Calculated properties

We ran r2SCAN on C11b MoSi2 with Cu substituted on Si sites at the (112)[1-10] symmetric tilt grain boundary (substitutional at a Si site 2.8 Å from the GB plane, one solute per 0.82 nm²) (remark: not checked against measurements) and found that its segregation energy E_seg (zero: solute substituting in bulk MoSi2, negative: bound) is -0.21 eV.